DFT results

Bi2CSc2Y2 (I4/mmm, No. 139) by r²SCAN => mean spins with what they induce (Y) 0.32 μB, mean spins with what they induce (Sc) 0.42 μB
AuZn5 (Cm, No. 8) by r²SCAN => volume 14.7 Å³ per atom